According to r²SCAN, Si: the Si(001) surface with 1 B, 1 Cl and 2 H added, structure ddaa42 has an energy from the start of -4.32 eV.